Calculated properties

With r²SCAN, we obtain for ZrTe2O8 (space group P2) a formation energy of -1.68 eV/atom.
With r²SCAN, we obtain for RuRhIr2Pt2 (space group P2/m) a formation energy of -0.01 eV/atom.
With r²SCAN, we obtain for Hf3Ge2B4 (space group P-3m1) a formation energy of -0.73 eV/atom.
With r²SCAN, we obtain for NdAc7O8Te4 (space group P21/m) a formation energy of -3.27 eV/atom.